Calculated properties

Task: estimate the r2SCAN on HSE06 geometries result for W on Si's site in diamond cubic Si (space group Fd-3m) (charge -1, spin 1/2, about D2d symmetry).
Answer: total spin population on the Si atoms 0.09 electrons and total spin population on the W atoms 0.91 electrons